Computed values

r²SCAN run on hexagonal Sc2PBi [P63/mmc] finished: density of states within about 0.2 eV of the Fermi level = 0.427 states/eV per atom
PBEsol+D3(BJ) run on Cd2SiGeN4 [I-4] finished: energy of mixing from CdGeN2 and CdSiN2 in the I-42d structure = 3.805 meV/atom
r²SCAN run on monoclinic Ga3P2Sb [Cm], in the unit cell of Ga3As2Sb finished: lowest optical phonon at the zone centre (negative if imaginary) = 57.65 cm⁻¹
HISS run on tetragonal TlAgSe2 [I-42d], in the unit cell of AgInSe2 finished: calculated smallest direct gap = 0.311 eV
MACE-MPA-0 (machine-learned potential) run on tetragonal AgY2O2 [I4/mmm] finished: formation energy = -2.49 eV/atom
r²SCAN run on Ag3CuAl4 [P4/mmm] finished: volume = 15.6 Å³/atom
PBEsol run on orthorhombic Zn2SeTe [Pmn21] (remark: doubtful) finished: hole mass (harmonic mean over directions) = 0.200 m_e
PET-OMAD-S (machine-learned potential) run on orthorhombic MoNb4Ta [Cmmm], [100] axis strained uniaxially by +1% finished: volume = 17.2 Å³/atom